Relaxed structures from a DFT study of W at the coincidence interface of Mo(110) with two sheets of graphene

They can include metastable forms and reference structures, such as a clean host or a free molecule. Learned potentials proposed many of the starting structures, and made any amorphous part.

A periodic cell (127 Mo and 1 W atoms), relaxed in r2SCAN+rVV10:
128
Lattice="12.5754 0 0 0 12.5754 0 0 0 12.5754" pbc="T T T"
W 0 0 0
Mo 3.142 0 0
Mo 6.287 0 0
Mo 9.432 0.001 0
Mo -0.001 3.143 0
Mo 3.144 3.145 0
Mo 6.287 3.144 0
Mo 9.43 3.146 0
Mo 0 6.288 0
Mo 3.143 6.288 0
Mo 6.287 6.288 0
Mo 9.431 6.288 0
Mo 0 9.433 0
Mo 3.145 9.431 0
Mo 6.287 9.432 0
Mo 9.43 9.431 0
Mo 1.573 1.573 1.573
Mo 4.715 1.573 1.571
Mo 7.859 1.572 1.572
Mo 11.002 1.573 1.573
Mo 1.572 4.716 1.571
Mo 4.715 4.716 1.572
Mo 7.859 4.716 1.572
Mo 11.003 4.716 1.572
Mo 1.572 7.86 1.571
Mo 4.715 7.86 1.572
Mo 7.859 7.86 1.572
Mo 11.003 7.86 1.572
Mo 1.573 11.003 1.573
Mo 4.716 11.004 1.571
Mo 7.859 11.004 1.572
Mo 11.002 11.003 1.573
Mo 0 0.001 3.142
Mo 3.145 0 3.145
Mo 6.287 0.001 3.143
Mo 9.43 0 3.145
Mo 0 3.145 3.145
Mo 3.144 3.145 3.144
Mo 6.287 3.144 3.143
Mo 9.43 3.145 3.144
Mo 0 6.288 3.143
Mo 3.143 6.288 3.143
Mo 6.287 6.288 3.144
Mo 9.432 6.288 3.143
Mo 0 9.431 3.145
Mo 3.144 9.431 3.144
Mo 6.287 9.432 3.143
Mo 9.431 9.431 3.144
Mo 1.572 1.572 4.715
Mo 4.715 1.573 4.715
Mo 7.859 1.573 4.715
Mo 11.003 1.572 4.715
Mo 1.572 4.716 4.715
Mo 4.716 4.716 4.716
Mo 7.859 4.716 4.715
Mo 11.003 4.716 4.715
Mo 1.572 7.86 4.715
Mo 4.716 7.86 4.716
Mo 7.859 7.86 4.716
Mo 11.003 7.86 4.715
Mo 1.572 11.004 4.715
Mo 4.715 11.004 4.715
Mo 7.859 11.004 4.715
Mo 11.003 11.004 4.716
Mo 0 0 6.287
Mo 3.144 0.001 6.287
Mo 6.287 0 6.287
Mo 9.431 0.001 6.287
Mo 0 3.144 6.287
Mo 3.143 3.144 6.287
Mo 6.287 3.144 6.287
Mo 9.432 3.144 6.287
Mo 0 6.288 6.287
Mo 3.144 6.288 6.287
Mo 6.287 6.288 6.287
Mo 9.431 6.288 6.287
Mo 0 9.432 6.287
Mo 3.143 9.432 6.287
Mo 6.287 9.432 6.287
Mo 9.431 9.432 6.287
Mo 1.572 1.572 7.859
Mo 4.715 1.573 7.859
Mo 7.859 1.573 7.859
Mo 11.003 1.572 7.859
Mo 1.572 4.716 7.859
Mo 4.716 4.716 7.859
Mo 7.859 4.716 7.859
Mo 11.003 4.716 7.859
Mo 1.572 7.86 7.859
Mo 4.716 7.86 7.859
Mo 7.859 7.86 7.859
Mo 11.003 7.86 7.859
Mo 1.572 11.004 7.859
Mo 4.715 11.004 7.859
Mo 7.859 11.004 7.859
Mo 11.003 11.004 7.859
Mo 0 0.001 9.432
Mo 3.145 0 9.43
Mo 6.287 0.001 9.431
Mo 9.43 0 9.43
Mo 0 3.145 9.43
Mo 3.144 3.145 9.43
Mo 6.287 3.144 9.432
Mo 9.43 3.145 9.43
Mo 0 6.288 9.431
Mo 3.143 6.288 9.431
Mo 6.287 6.288 9.431
Mo 9.431 6.288 9.431
Mo 0 9.431 9.43
Mo 3.144 9.431 9.43
Mo 6.287 9.432 9.431
Mo 9.43 9.431 9.43
Mo 1.573 1.573 11.002
Mo 4.716 1.572 11.003
Mo 7.859 1.572 11.003
Mo 11.002 1.573 11.002
Mo 1.572 4.716 11.003
Mo 4.715 4.716 11.003
Mo 7.859 4.716 11.003
Mo 11.003 4.716 11.003
Mo 1.572 7.86 11.003
Mo 4.715 7.86 11.003
Mo 7.859 7.86 11.003
Mo 11.003 7.86 11.003
Mo 1.573 11.003 11.002
Mo 4.715 11.004 11.003
Mo 7.859 11.004 11.003
Mo 11.002 11.003 11.002

A periodic cell (128 Mo and 1 W atoms), relaxed in r2SCAN+rVV10:
129
Lattice="12.5754 0 0 0 12.5754 0 0 0 12.5754" pbc="T T T"
Mo 0.001 0 0.011
Mo 3.142 0.008 0.01
Mo 6.289 0.005 0.01
Mo 0.009 3.14 0.011
Mo 3.151 3.147 0.011
Mo 6.293 3.06 0.004
Mo 9.447 3.128 0.015
Mo 3.046 6.285 0.02
Mo 9.513 6.283 0.003
Mo 12.571 6.287 0.01
Mo 3.142 9.436 0.006
Mo 9.428 9.425 0.009
Mo 12.569 9.434 0.01
Mo 6.289 9.532 0.017
Mo 9.435 12.566 0.011
W 6.99 5.579 0.379
Mo 7.882 1.526 1.604
Mo 11.033 1.542 1.575
Mo 1.584 1.57 1.579
Mo 4.714 1.562 1.589
Mo 1.573 4.711 1.589
Mo 4.711 4.726 1.585
Mo 11.052 4.695 1.602
Mo 1.552 7.868 1.592
Mo 7.851 7.864 1.581
Mo 11.015 7.862 1.587
Mo 1.576 11 1.577
Mo 4.709 11.026 1.589
Mo 7.867 11.003 1.587
Mo 11.005 10.993 1.58
Mo 4.64 7.935 1.781
Mo 8.155 4.426 2
Mo 0.01 12.565 3.149
Mo 3.145 0.006 3.153
Mo 0.039 3.129 3.165
Mo 3.15 3.147 3.153
Mo 6.266 3.083 3.21
Mo 0.012 6.286 3.159
Mo 3.122 6.279 3.181
Mo 6.294 6.282 3.179
Mo 9.495 6.31 3.21
Mo 9.43 9.425 3.152
Mo 12.57 9.43 3.154
Mo 3.121 9.455 3.181
Mo 6.296 9.454 3.176
Mo 9.446 12.537 3.164
Mo 6.29 12.564 3.16
Mo 9.573 3.003 3.276
Mo 1.585 1.572 4.725
Mo 4.713 1.572 4.729
Mo 1.579 4.713 4.729
Mo 4.719 4.716 4.733
Mo 1.564 7.862 4.728
Mo 7.86 7.857 4.73
Mo 11.004 7.864 4.728
Mo 1.563 11.014 4.715
Mo 4.715 11.012 4.725
Mo 7.863 10.996 4.728
Mo 11.004 10.993 4.725
Mo 7.865 1.54 4.755
Mo 11.041 1.536 4.753
Mo 7.868 4.706 4.791
Mo 11.034 4.712 4.755
Mo 4.711 7.866 4.758
Mo 3.146 0.018 6.288
Mo 6.288 0 6.297
Mo 12.573 0.002 6.294
Mo 0.018 3.145 6.304
Mo 3.15 3.148 6.298
Mo 6.288 3.137 6.31
Mo 9.448 3.127 6.318
Mo 0.001 6.288 6.298
Mo 3.138 6.286 6.288
Mo 6.29 6.286 6.299
Mo 9.438 6.288 6.308
Mo 3.128 9.449 6.274
Mo 6.29 9.438 6.285
Mo 9.427 9.427 6.296
Mo 12.556 9.431 6.289
Mo 9.43 12.559 6.304
Mo 7.866 4.709 7.842
Mo 1.54 7.862 7.838
Mo 4.712 7.865 7.806
Mo 4.712 11.038 7.838
Mo 1.523 11.051 7.83
Mo 1.57 1.585 7.867
Mo 4.713 1.58 7.867
Mo 7.861 1.563 7.868
Mo 11.011 1.563 7.878
Mo 1.573 4.71 7.869
Mo 4.718 4.718 7.866
Mo 11.012 4.713 7.866
Mo 7.858 7.857 7.864
Mo 10.996 7.861 7.866
Mo 7.864 11.002 7.867
Mo 10.989 11.004 7.868
Mo 2.97 9.605 9.298
Mo 3.131 0.043 9.431
Mo 6.288 0.012 9.435
Mo 12.564 0.012 9.444
Mo 0.007 3.144 9.441
Mo 3.146 3.149 9.442
Mo 6.281 3.12 9.422
Mo 9.458 3.117 9.411
Mo 3.084 6.255 9.388
Mo 6.289 6.286 9.428
Mo 9.456 6.296 9.419
Mo 12.563 6.288 9.436
Mo 9.427 9.428 9.442
Mo 12.532 9.446 9.43
Mo 6.321 9.492 9.385
Mo 9.432 12.569 9.442
Mo 4.38 8.195 10.536
Mo 7.95 4.624 10.823
Mo 7.869 1.549 11.005
Mo 1.57 1.583 11.015
Mo 4.709 1.571 11.007
Mo 11.002 1.573 11.018
Mo 1.559 4.71 11.01
Mo 4.723 4.701 11.015
Mo 11.025 4.705 11.004
Mo 1.521 7.878 10.994
Mo 7.874 7.851 11.012
Mo 11.004 7.864 11.006
Mo 1.537 11.038 11.024
Mo 7.864 11.016 11.007
Mo 10.992 11.005 11.016
Mo 4.696 11.055 10.991
Mo 5.493 7.087 12.159

A periodic cell (88 C, 95 Mo and 1 W atoms), relaxed in r2SCAN+rVV10 with the first 60 atoms held:
184
Lattice="1.8149 10.2666 0 -9.9819 5.1333 0 1.5356 -0.8638 19.158" pbc="T T T"
C -5.473 10.73 13.515
C -4.086 11.024 13.556
C -4.894 8.398 13.664
C -3.52 8.694 13.7
C -5.863 9.403 13.68
C -3.122 10.023 13.72
C -6.438 11.729 13.681
C -6.036 13.057 13.738
C -4.665 13.352 13.743
C -3.699 12.345 13.768
C -5.284 7.086 13.942
C -6.088 4.4 14.004
C 2.191 6.304 14.019
C -2.564 7.698 13.98
C -7.204 9.109 14.049
C -6.99 14.052 14.034
C -4.173 2.376 14.132
C -4.732 4.732 14.127
C -8.411 5.111 14.133
C -7.046 5.419 14.098
C -4.325 6.07 14.054
C -2.96 6.374 14.087
C -6.639 6.76 14.107
C -1.772 10.313 14.091
C 1.794 4.966 14.169
C 1.209 7.289 14.19
C -7.604 7.77 14.231
C -1.184 7.99 14.183
C 1.611 8.627 14.218
C -0.783 9.33 14.216
C 0.599 0.989 14.321
C -1.795 1.696 14.327
C 0.995 2.318 14.279
C -3.769 3.719 14.279
C -2.386 4.034 14.284
C 0.403 4.657 14.289
C -1.989 5.363 14.285
C -0.193 6.996 14.263
C 0.618 9.624 14.3
C -1.373 11.651 14.26
C -0.797 0.695 14.408
C -1.396 3.029 14.396
C 0.005 3.324 14.389
C -0.593 5.658 14.356
Mo -6.158 7.075 16.447
Mo 1.085 1.962 16.542
Mo -7.962 4.524 16.469
Mo -5.227 4.489 16.457
Mo -2.489 4.467 16.54
Mo -3.43 7.044 16.461
Mo 2.043 7.047 16.482
Mo -0.707 7.073 16.534
Mo -7.042 9.609 16.457
Mo -4.327 9.641 16.536
Mo -1.64 9.649 16.503
Mo 1.114 9.608 16.546
Mo -5.235 12.199 16.531
Mo -2.529 12.222 16.48
Mo -1.604 1.899 16.568
Mo 0.206 4.518 16.552
Mo -0.414 2.795 1.743
Mo -9.494 5.362 1.737
Mo -6.781 5.371 1.731
Mo -4.058 5.371 1.743
Mo -1.322 5.365 1.749
Mo -7.68 7.931 1.728
Mo -4.964 7.937 1.735
Mo -2.232 7.926 1.748
Mo 0.488 7.931 1.742
Mo -8.586 10.5 1.739
Mo -5.871 10.499 1.732
Mo -3.144 10.494 1.744
Mo -0.423 10.498 1.748
Mo -6.775 13.066 1.733
Mo -4.057 13.067 1.738
Mo -3.146 2.8 1.752
Mo -1.326 1.517 3.975
Mo -7.682 4.086 3.96
Mo -4.959 4.09 3.961
Mo -2.232 4.085 3.973
Mo 0.485 4.086 3.968
Mo -3.137 6.645 3.97
Mo -8.591 6.65 3.964
Mo -5.871 6.657 3.958
Mo -0.42 6.652 3.978
Mo -6.78 9.218 3.959
Mo -4.046 9.215 3.96
Mo -1.322 9.211 3.974
Mo 1.392 9.221 3.968
Mo -7.688 11.788 3.966
Mo -4.957 11.785 3.954
Mo -2.232 11.786 3.966
Mo -5.869 10.503 6.141
W 0.492 0.228 6.204
Mo -3.136 2.821 6.198
Mo -0.426 2.791 6.212
Mo -6.777 5.371 6.185
Mo -4.055 5.377 6.187
Mo -1.34 5.367 6.226
Mo 1.37 5.364 6.197
Mo -7.705 7.925 6.188
Mo -4.956 7.933 6.156
Mo -2.23 7.928 6.215
Mo 0.49 7.94 6.231
Mo -3.119 10.512 6.173
Mo -0.403 10.504 6.208
Mo -6.776 13.072 6.164
Mo -4.033 13.085 6.174
Mo -1.332 1.516 8.322
Mo -7.689 4.116 8.347
Mo -2.229 4.077 8.339
Mo -5.866 6.648 8.325
Mo -6.765 9.2 8.309
Mo -4.076 9.258 8.307
Mo -7.65 11.756 8.337
Mo -4.955 11.827 8.295
Mo -4.933 4.079 8.356
Mo 0.482 4.109 8.416
Mo -0.412 6.641 8.426
Mo -8.609 6.674 8.399
Mo -3.143 6.674 8.398
Mo -1.344 9.227 8.397
Mo 1.382 9.191 8.402
Mo -2.214 11.767 8.375
C -5.09 10.681 10.435
C -5.896 8.053 10.468
C -4.496 8.349 10.525
C -4.097 9.677 10.539
C -2.707 9.994 10.541
C -6.493 10.387 10.452
C -4.69 12.013 10.524
C -5.689 13.017 10.489
C -7.104 4.087 10.597
C -5.701 4.38 10.645
C -5.3 5.72 10.637
C 1.123 5.942 10.633
C -6.295 6.715 10.587
C -6.893 9.054 10.554
C -7.479 11.394 10.592
C -3.295 12.324 10.607
C -7.084 12.726 10.586
C -7.692 6.419 10.725
C -3.519 7.338 10.694
C -2.148 7.643 10.717
C -8.281 8.741 10.688
C -1.74 8.986 10.701
C -2.304 11.336 10.72
C -4.712 3.395 10.771
C 0.72 4.601 10.803
C -8.092 5.081 10.756
C -3.912 6.013 10.794
C 0.164 6.958 10.761
C 0.573 8.294 10.846
C 1.935 8.602 10.829
C 1.308 2.272 10.888
C -1.193 6.625 10.864
C -0.387 9.312 10.904
C 2.336 9.921 10.991
C -3.358 3.687 11.119
C -2.957 5.015 11.095
C -1.588 5.314 11.144
C -0.966 11.629 11.118
C -0.621 4.307 11.166
C 0.001 10.624 11.189
C -0.436 0.648 11.253
C -0.038 1.981 11.254
C -2.396 2.688 11.315
C -1.009 2.984 11.368
Mo -6.164 3.217 18.648
Mo -7.05 5.78 18.642
Mo -4.332 5.791 18.638
Mo -5.224 8.354 18.642
Mo 0.213 0.649 18.71
Mo -3.447 3.213 18.682
Mo -0.7 3.218 18.722
Mo 2.047 3.226 18.674
Mo -1.609 5.786 18.702
Mo 1.134 5.792 18.677
Mo -2.512 8.339 18.672
Mo 0.205 8.346 18.684
Mo 2.923 8.355 18.673
Mo -6.143 10.931 18.653
Mo -3.434 10.904 18.665
Mo -0.723 10.904 18.689

A periodic cell (88 C, 95 Mo and 1 W atoms), relaxed in r2SCAN+rVV10 with the first 60 atoms held:
184
Lattice="1.8149 10.2666 0 -9.9819 5.1333 0 1.5356 -0.8638 19.158" pbc="T T T"
C -5.473 10.73 13.515
C -4.086 11.024 13.556
C -4.894 8.398 13.664
C -3.52 8.694 13.7
C -5.863 9.403 13.68
C -3.122 10.023 13.72
C -6.438 11.729 13.681
C -6.036 13.057 13.738
C -4.665 13.352 13.743
C -3.699 12.345 13.768
C -5.284 7.086 13.942
C -6.088 4.4 14.004
C 2.191 6.304 14.019
C -2.564 7.698 13.98
C -7.204 9.109 14.049
C -6.99 14.052 14.034
C -4.173 2.376 14.132
C -4.732 4.732 14.127
C -8.411 5.111 14.133
C -7.046 5.419 14.098
C -4.325 6.07 14.054
C -2.96 6.374 14.087
C -6.639 6.76 14.107
C -1.772 10.313 14.091
C 1.794 4.966 14.169
C 1.209 7.289 14.19
C -7.604 7.77 14.231
C -1.184 7.99 14.183
C 1.611 8.627 14.218
C -0.783 9.33 14.216
C 0.599 0.989 14.321
C -1.795 1.696 14.327
C 0.995 2.318 14.279
C -3.769 3.719 14.279
C -2.386 4.034 14.284
C 0.403 4.657 14.289
C -1.989 5.363 14.285
C -0.193 6.996 14.263
C 0.618 9.624 14.3
C -1.373 11.651 14.26
C -0.797 0.695 14.408
C -1.396 3.029 14.396
C 0.005 3.324 14.389
C -0.593 5.658 14.356
Mo -6.158 7.075 16.447
Mo 1.085 1.962 16.542
Mo -7.962 4.524 16.469
Mo -5.227 4.489 16.457
Mo -2.489 4.467 16.54
Mo -3.43 7.044 16.461
Mo 2.043 7.047 16.482
Mo -0.707 7.073 16.534
Mo -7.042 9.609 16.457
Mo -4.327 9.641 16.536
Mo -1.64 9.649 16.503
Mo 1.114 9.608 16.546
Mo -5.235 12.199 16.531
Mo -2.529 12.222 16.48
Mo -1.604 1.899 16.568
Mo 0.206 4.518 16.552
Mo -0.416 2.79 1.743
Mo -9.495 5.357 1.739
Mo -6.782 5.365 1.732
Mo -4.06 5.366 1.743
Mo -1.323 5.361 1.748
Mo -7.682 7.925 1.73
Mo -4.966 7.932 1.735
Mo -2.233 7.921 1.748
Mo 0.488 7.927 1.744
Mo -8.587 10.495 1.739
Mo -5.872 10.494 1.732
Mo -3.146 10.488 1.743
Mo -0.425 10.494 1.748
Mo -6.776 13.061 1.733
Mo -4.058 13.061 1.738
Mo -3.147 2.795 1.75
Mo -1.329 1.51 3.975
Mo -7.684 4.079 3.961
Mo -4.961 4.083 3.962
Mo -2.233 4.078 3.973
Mo 0.484 4.077 3.969
Mo -8.593 6.643 3.965
Mo -5.875 6.649 3.959
Mo -3.14 6.64 3.969
Mo -0.422 6.643 3.978
Mo -6.782 9.21 3.959
Mo -4.048 9.207 3.96
Mo -1.322 9.203 3.974
Mo 1.391 9.214 3.969
Mo -7.69 11.783 3.967
Mo -4.96 11.777 3.954
Mo -2.234 11.778 3.965
Mo -5.871 10.496 6.141
Mo 0.491 0.217 6.204
W -3.138 2.809 6.197
Mo -0.426 2.78 6.214
Mo -6.783 5.362 6.186
Mo -4.059 5.369 6.188
Mo -1.344 5.355 6.228
Mo 1.368 5.353 6.197
Mo -7.706 7.916 6.189
Mo -4.959 7.925 6.156
Mo -2.233 7.918 6.216
Mo 0.487 7.929 6.231
Mo -3.12 10.503 6.173
Mo -0.404 10.492 6.208
Mo -6.781 13.065 6.165
Mo -4.04 13.076 6.174
Mo -1.333 1.506 8.322
Mo -7.691 4.105 8.349
Mo -2.232 4.067 8.347
Mo -5.871 6.637 8.326
Mo -6.767 9.189 8.31
Mo -4.078 9.244 8.307
Mo -7.652 11.747 8.337
Mo -4.959 11.816 8.296
Mo -4.934 4.066 8.355
Mo 0.481 4.097 8.417
Mo -0.412 6.632 8.426
Mo -8.614 6.663 8.4
Mo -3.146 6.664 8.4
Mo -1.345 9.216 8.397
Mo 1.378 9.181 8.401
Mo -2.22 11.754 8.375
C -5.096 10.673 10.437
C -5.902 8.045 10.47
C -4.502 8.342 10.525
C -4.103 9.669 10.539
C -2.713 9.986 10.542
C -6.5 10.379 10.455
C -4.696 12.005 10.524
C -5.695 13.008 10.491
C -7.111 4.078 10.598
C -5.707 4.372 10.641
C -5.306 5.712 10.634
C 1.117 5.933 10.633
C -6.302 6.707 10.587
C -6.899 9.046 10.556
C -7.486 11.386 10.593
C -3.301 12.315 10.605
C -7.09 12.717 10.588
C -7.699 6.411 10.724
C -3.525 7.33 10.694
C -2.155 7.635 10.718
C -8.287 8.733 10.691
C -1.746 8.977 10.701
C -2.31 11.328 10.722
C -4.718 3.387 10.767
C 0.714 4.593 10.804
C -8.098 5.072 10.756
C -3.919 6.005 10.79
C 0.158 6.949 10.759
C 0.567 8.287 10.84
C 1.929 8.594 10.827
C 1.301 2.264 10.888
C -1.199 6.617 10.865
C -0.393 9.305 10.9
C 2.33 9.913 10.991
C -3.364 3.679 11.116
C -2.963 5.007 11.092
C -1.594 5.306 11.145
C -0.973 11.621 11.119
C -0.627 4.299 11.167
C -0.006 10.616 11.187
C -0.442 0.64 11.252
C -0.045 1.973 11.253
C -2.403 2.679 11.315
C -1.016 2.975 11.369
Mo -6.164 3.214 18.649
Mo -7.05 5.777 18.642
Mo -4.332 5.789 18.638
Mo -5.225 8.351 18.642
Mo 0.212 0.647 18.71
Mo -3.448 3.21 18.682
Mo -0.7 3.216 18.722
Mo 2.047 3.223 18.674
Mo -1.61 5.783 18.702
Mo 1.133 5.79 18.677
Mo -2.513 8.336 18.672
Mo 0.205 8.344 18.684
Mo 2.922 8.353 18.674
Mo -6.144 10.928 18.653
Mo -3.435 10.902 18.665
Mo -0.724 10.901 18.689

A periodic cell (88 C, 95 Mo and 1 W atoms), relaxed in r2SCAN+rVV10 with the first 60 atoms held:
184
Lattice="1.8149 10.2666 0 -9.9819 5.1333 0 1.5356 -0.8638 19.158" pbc="T T T"
C -5.473 10.73 13.515
C -4.086 11.024 13.556
C -4.894 8.398 13.664
C -3.52 8.694 13.7
C -5.863 9.403 13.68
C -3.122 10.023 13.72
C -6.438 11.729 13.681
C -6.036 13.057 13.738
C -4.665 13.352 13.743
C -3.699 12.345 13.768
C -5.284 7.086 13.942
C -6.088 4.4 14.004
C 2.191 6.304 14.019
C -2.564 7.698 13.98
C -7.204 9.109 14.049
C -6.99 14.052 14.034
C -4.173 2.376 14.132
C -4.732 4.732 14.127
C -8.411 5.111 14.133
C -7.046 5.419 14.098
C -4.325 6.07 14.054
C -2.96 6.374 14.087
C -6.639 6.76 14.107
C -1.772 10.313 14.091
C 1.794 4.966 14.169
C 1.209 7.289 14.19
C -7.604 7.77 14.231
C -1.184 7.99 14.183
C 1.611 8.627 14.218
C -0.783 9.33 14.216
C 0.599 0.989 14.321
C -1.795 1.696 14.327
C 0.995 2.318 14.279
C -3.769 3.719 14.279
C -2.386 4.034 14.284
C 0.403 4.657 14.289
C -1.989 5.363 14.285
C -0.193 6.996 14.263
C 0.618 9.624 14.3
C -1.373 11.651 14.26
C -0.797 0.695 14.408
C -1.396 3.029 14.396
C 0.005 3.324 14.389
C -0.593 5.658 14.356
Mo -6.158 7.075 16.447
Mo 1.085 1.962 16.542
Mo -7.962 4.524 16.469
Mo -5.227 4.489 16.457
Mo -2.489 4.467 16.54
Mo -3.43 7.044 16.461
Mo 2.043 7.047 16.482
Mo -0.707 7.073 16.534
Mo -7.042 9.609 16.457
Mo -4.327 9.641 16.536
Mo -1.64 9.649 16.503
Mo 1.114 9.608 16.546
Mo -5.235 12.199 16.531
Mo -2.529 12.222 16.48
Mo -1.604 1.899 16.568
Mo 0.206 4.518 16.552
Mo -0.413 2.798 1.742
Mo -9.493 5.364 1.739
Mo -6.781 5.373 1.731
Mo -4.058 5.373 1.743
Mo -1.322 5.367 1.749
Mo -7.68 7.933 1.73
Mo -4.964 7.939 1.735
Mo -2.232 7.928 1.747
Mo 0.489 7.935 1.744
Mo -8.586 10.502 1.739
Mo -5.871 10.501 1.732
Mo -3.144 10.496 1.745
Mo -0.423 10.501 1.747
Mo -6.775 13.068 1.734
Mo -4.057 13.068 1.739
Mo -3.146 2.802 1.752
Mo -1.326 1.521 3.974
Mo -7.681 4.089 3.961
Mo -4.96 4.094 3.961
Mo -2.231 4.088 3.973
Mo 0.485 4.087 3.97
Mo -3.138 6.649 3.97
Mo -8.59 6.654 3.965
Mo -5.872 6.658 3.959
Mo -0.419 6.653 3.978
Mo -6.781 9.222 3.959
Mo -4.046 9.216 3.959
Mo -1.32 9.215 3.974
Mo 1.392 9.225 3.97
Mo -7.687 11.792 3.966
Mo -4.957 11.789 3.954
Mo -2.231 11.788 3.967
Mo -5.869 10.508 6.141
Mo 0.494 0.231 6.205
Mo -3.135 2.824 6.199
Mo -0.426 2.792 6.216
Mo -6.779 5.374 6.185
Mo -4.056 5.381 6.188
Mo -1.34 5.369 6.227
Mo 1.37 5.366 6.197
Mo -7.704 7.928 6.189
Mo -4.957 7.937 6.156
Mo -2.228 7.932 6.216
Mo 0.49 7.94 6.229
Mo -3.121 10.515 6.173
W -0.402 10.508 6.208
Mo -6.776 13.076 6.165
Mo -4.034 13.089 6.174
Mo -1.33 1.522 8.333
Mo -7.687 4.118 8.348
Mo -2.23 4.083 8.341
Mo -5.868 6.65 8.325
Mo -6.764 9.204 8.311
Mo -4.076 9.26 8.309
Mo -7.649 11.762 8.338
Mo -4.954 11.831 8.295
Mo -4.934 4.083 8.356
Mo 0.484 4.113 8.416
Mo -0.41 6.644 8.428
Mo -8.61 6.678 8.398
Mo -3.145 6.677 8.396
Mo -1.344 9.227 8.397
Mo 1.38 9.199 8.397
Mo -2.212 11.77 8.374
C -5.089 10.677 10.434
C -5.894 8.049 10.468
C -4.494 8.346 10.524
C -4.096 9.673 10.54
C -2.706 9.99 10.544
C -6.492 10.384 10.457
C -4.689 12.01 10.523
C -5.687 13.013 10.491
C -7.103 4.083 10.598
C -5.699 4.376 10.644
C -5.298 5.716 10.633
C 1.125 5.939 10.635
C -6.294 6.712 10.586
C -6.891 9.051 10.556
C -7.478 11.391 10.594
C -3.293 12.32 10.604
C -7.082 12.722 10.589
C -7.691 6.415 10.72
C -3.517 7.334 10.693
C -2.147 7.64 10.719
C -8.28 8.737 10.685
C -1.739 8.982 10.706
C -2.303 11.332 10.72
C -4.71 3.391 10.769
C 0.721 4.598 10.801
C -8.09 5.077 10.753
C -3.911 6.009 10.789
C 0.166 6.955 10.764
C 0.574 8.291 10.848
C 1.936 8.598 10.828
C 1.309 2.268 10.881
C -1.192 6.622 10.865
C -0.386 9.309 10.907
C 2.338 9.918 10.988
C -3.357 3.683 11.117
C -2.956 5.011 11.09
C -1.587 5.31 11.14
C -0.965 11.626 11.118
C -0.434 0.645 11.25
C -0.037 1.978 11.247
C -0.62 4.303 11.161
C 0.002 10.62 11.188
C -2.395 2.684 11.313
C -1.008 2.98 11.364
Mo -6.164 3.218 18.649
Mo -7.049 5.781 18.642
Mo -4.332 5.792 18.638
Mo -5.224 8.355 18.642
Mo 0.213 0.65 18.71
Mo -3.447 3.213 18.682
Mo -0.7 3.219 18.722
Mo 2.048 3.227 18.674
Mo -1.609 5.787 18.702
Mo 1.134 5.794 18.677
Mo -2.512 8.341 18.672
Mo 0.205 8.347 18.684
Mo 2.923 8.356 18.674
Mo -6.143 10.932 18.653
Mo -3.434 10.905 18.665
Mo -0.723 10.905 18.69
